Computed values

PBE run on (100) ordered Mg₀.₇₅Zn₀.₂₅O surface (space group I4/mmm), slab thickness = 6.4 Å finished: mean nearest-neighbor separation = 2.114 Å, film thickness (nucleus to nucleus) = 4.379 Å, closest atom–atom distance = 2.093 Å
PBEsol run on W₃Ag intermetallic (space group Pm3̄m), (111)-oriented surface, slab thickness = 4.6 Å finished: mean nearest-neighbor separation = 2.615 Å, film thickness (nucleus to nucleus) = 2.924 Å, closest atom–atom distance = 2.537 Å
r2SCAN run on (110) zinc selenide surface, slab thickness = 10.0 Å finished: mean nearest-neighbor separation = 2.411 Å, film thickness (nucleus to nucleus) = 8.318 Å, closest atom–atom distance = 2.381 Å
PBEsol run on (110) B2 AlIr surface (space group Pm3̄m), slab thickness = 8.5 Å finished: mean nearest-neighbor separation = 2.544 Å, film thickness (nucleus to nucleus) = 6.568 Å, closest atom–atom distance = 2.501 Å
rev-vdW-DF2 run on MnBi2S4 (space group R-3m), sheet, 1 layer finished: mean nearest-neighbor separation = 2.672 Å, vertical height h between the lowest and highest atoms = 9.629 Å, unit-cell parameter a = 3.909 Å
PBEsol run on CoCu intermetallic (space group P6̄m2), (112̄0)-oriented surface, slab thickness = 6.1 Å finished: mean nearest-neighbor separation = 2.353 Å, film thickness (nucleus to nucleus) = 4.901 Å, closest atom–atom distance = 2.273 Å
PBEsol run on (112̄0) ordered InAs₀.₅Sb₀.₅ surface (space group P3m1), slab thickness = 6.7 Å finished: mean nearest-neighbor separation = 2.669 Å, film thickness (nucleus to nucleus) = 5.154 Å, closest atom–atom distance = 2.601 Å
PBE run on tantalum lead sulfide (TaPbS₂) (space group P6₃/mmc), (112̄0)-oriented surface, slab thickness = 8.4 Å finished: mean nearest-neighbor separation = 2.547 Å, film thickness (nucleus to nucleus) = 6.931 Å, closest atom–atom distance = 2.348 Å